Calculated properties

We ran r2SCAN on a (110)-oriented surface of MgRuNiAl [#216] (8.4-Å-thick slab) and found that its γ_surf is 2.0 J/m². When the (11-20) surface of Sc2PAs [R-3m] (9.4 Å film) is calculated with MACE-MPA-0 (machine-learned potential), the γ_surf is 1.4 J/m². When a (10-11)-oriented surface of Pt3Zn2 [#166] (9.7-Å-thick slab) is calculated with r2SCAN, the γ_surf is 1.8 J/m². When a (111)-oriented surface of VMo [#227] (10.5-Å-thick slab) is calculated with r2SCAN, the γ_surf is 3.3 J/m². We ran r²SCAN+rVV10 on a (101)-oriented surface of WNi3Zn2 [#123] (12.9-Å-thick slab) and found that its γ_surf is 2.7 J/m². When the (010) surface of Bi3SeS3 [P21/m] (9.6 Å film) is calculated with PBEsol+D3(BJ) (remark: doubtful: it includes the strain energy of another functional's geometry), the γ_surf is 0.6 J/m². When a (110)-oriented surface of FeCo2Pt3Ni2 [#99] (7.6-Å-thick slab) is calculated with SevenNet-0 (machine-learned potential), the γ_surf is 1.9 J/m². We ran PBEsol on the (010) surface of Sr2InNbO6 [P21/c] (5.8 Å film) and found that its γ_surf is 1.0 J/m². We ran HSEsol on a (110)-oriented surface of La3IrAu [#63] (11.9-Å-thick slab) (remark: doubtful: it includes the strain energy of another functional's geometry) and found that its γ_surf is 1.0 J/m². When a (0001)-oriented surface of AcAt3 [#176] (4.9-Å-thick slab) is calculated with PBEsol, the γ_surf is 0.1 J/m². We ran HISS on the (110) surface of La2RhPdGe4 [Amm2] (6.2 Å film) (remark: doubtful: it includes the strain energy of another functional's geometry) and found that its γ_surf is 1.1 J/m². We ran PET-OMat-S (machine-learned potential) on a (110)-oriented surface of RhCo [#123] (9.2-Å-thick slab) and found that its γ_surf is 2.3 J/m².